Computed values

crystal & case & theory & result \\
\hline
(100)-oriented TiN with 8.4 × 10¹⁴ hydrogen atoms/cm² added to its bare surface & recoil ejection of TiH from the surface, single-trajectory MD, 8.8 eV recoil of the whole TiH group along the outward surface normal, 4 Ti-N and 1 Ti-H bonds to the surface, Ti 2.78 Å below the highest atom, 0.71 nm² cell, 0 K & r2SCAN molecular dynamics & maximum displacement magnitude among slab atoms when the TiH has just cleared the surface 0.81 angstrom \\
Si(110)–H (one H per top Si atom) modified by 1.6 nm⁻² of added H & recoil ejection of SiH2 from the surface, COM kick to SiH2 along the outward normal, E_recoil = 6.839 eV, 2 Si-Si bonds to slab, group's Si at depth 1.30 Å from topmost atom, A_cell = 1.25 nm², T = 0 K, one run & r2SCAN molecular dynamics & maximum displacement magnitude among slab atoms when the SiH2 has just cleared the surface 0.60 angstrom \\